Calculations on BaIr<sub>2</sub>Cu (R3m) with r²SCAN (remark: without LO-TO splitting) yield a highest Γ-point phonon frequency of 222 cm-1.
Calculations on Y2C electride (R-3m) (+3% shear strain between [11-20] and [1-100]) with HISS yield a lowest zone-centre optic mode frequency (negative when imaginary) of 129.3 cm-1.
Calculations on SrLaAu<sub>2</sub>Sb<sub>2</sub> (P-3m1) with PET-MAD-S 1.6 (machine-learned potential) yield a volume of 28 Å³ per atom.
Calculations on YRh<sub>2</sub>NiB (P4/mmm) (+1% uniaxial strain along [100]) with GGA-PBEsol yield a density of electronic states g(E) within roughly 0.2 eV on either side of the Fermi level of 0.063 states/eV per atom, an energy difference ΔE with respect to the unstrained lattice of 1.257 meV atom⁻¹ and a σ (uniaxial, tension positive) of 2.939 GPa.